r²SCAN predicts that Sc2Pd4InSn in R-3m has a (V_xx − V_yy)/V_zz at the Sn site of 0.00.

r²SCAN+rVV10 predicts that PaCuCsTe3 in Cmcm, no. 63 has an avg. Bader charge (Cs) of 0.78 e, an avg. Bader charge (Cu) of 0.17 e, an avg. Bader charge (Pa) of 1.89 e and an avg. Bader charge (Te) of -0.95 e.

r²SCAN predicts that Na4Sc3US8 in R-3m has a calculated bandgap energy of 0.00 eV.

r²SCAN gives Cu2BaAs4 in Fddd, no. 70 an unscreened intraband plasma energy of 2.10 eV, a minimum Drude plasma frequency over polarization directions of 2.00 eV, a lowest volume plasmon energy E_p of 13.80 eV, an opaque-surface solar absorptance α_sol of 58 %, a VLT (10 nm film) of 31 % and a spectral extent of optical hyperbolicity of 0.00 eV.